At the GGA-PBEsol level, rhombohedral CdSnO3 in R-3c, no. 167 shows a ΔH_f of -1.46 eV/atom.

According to rev-vdW-DF2, Li2Na2HfTe4 in C222 has a ΔH_f of -0.68 eV/atom.

According to GGA-PBEsol, orthorhombic ordered Mg0.25Cd0.75Se0.25Te0.75 in Pmm2, no. 25 has a ΔH_f of -0.55 eV/atom.

According to HSE, TiRuNiAl in F-43m has a ΔH_f of -0.79 eV/atom.

At the HSE level, hexagonal ZrAuIn in P-6m2, no. 187 (remark: doubtful: the cell's symmetry or starting geometry may have kept it from a lower structure) shows a ΔH_f of -0.47 eV/atom.

According to r²SCAN, rhombohedral ordered LiCd0.5Zn0.5P in R3m, no. 160 has a ΔH_f of -0.60 eV/atom.

According to GGA-PBEsol, CaInFeF6 in P312 has a ΔH_f of -2.59 eV/atom.

According to HSE, monoclinic Ag2CuSiSSe3 in Cm, no. 8 (remark: doubtful: it includes the strain energy of another functional's geometry) has a ΔH_f of -0.31 eV/atom.

According to RPA@r²SCAN, rhombohedral Hf2CS in R3m, no. 160 has a ΔH_f of -1.47 eV/atom.

At the rVV10 level, monoclinic HfZr2Se3Te3 in Cm, no. 8 shows a ΔH_f of -1.05 eV/atom.

At the GGA-PBEsol level, hexagonal Ta2Ti3C2N3 in P-6m2, no. 187 shows a ΔH_f of -0.98 eV/atom.

At the GGA-PBEsol level, tetragonal TaZrN in P4/nmm, no. 129 shows a ΔH_f of -0.88 eV/atom.

At the SCAN+rVV10 level, Ta4Ru3Al in P4/mmm shows a ΔH_f of -0.30 eV/atom.

At the r²SCAN+SOC level, YScAl6 in P-6m2 shows a ΔH_f of -0.44 eV/atom.

According to HSE, cubic Na3As in Pm-3m, no. 221 has a ΔH_f of -0.35 eV/atom. Measurements on Na3As (P63/mmc) find a formation enthalpy of -205.02 kJ/mol (single crystal, 298.15 K).

At the r²SCAN level, HfAgPtZn in I-4m2 shows a ΔH_f of -0.51 eV/atom.

At the HSE level, trigonal ScInGaAl3P6 in P3, no. 143 shows a ΔH_f of -0.66 eV/atom.

According to r²SCAN, Pd2Au3In3 in P-62m has a ΔH_f of -0.37 eV/atom.

At the MS2 level, cubic Na2OsZnC6N6 in Fm-3m, no. 225 shows a ΔH_f of 0.09 eV/atom.

According to r²SCAN, hexagonal V2NSb in P6_3/mmc, no. 194 has a ΔH_f of -0.59 eV/atom.

At the optB86b-vdW level, rhombohedral ordered In0.2Al0.8P0.8As0.2 in R3m, no. 160 (remark: doubtful: it includes the strain energy of another functional's geometry) shows a ΔH_f of -0.51 eV/atom.

At the TM level, trigonal Rb2LiIrBr6 in P-3m1, no. 164 shows a ΔH_f of -1.35 eV/atom.

At the GGA-PBEsol level, CaAuMnSi2 in I-4m2 shows a ΔH_f of -0.45 eV/atom.

At the PET-OMAD-S (machine-learned potential) level, MgCd2HgTe4 in I-42m shows a ΔH_f of -0.42 eV/atom.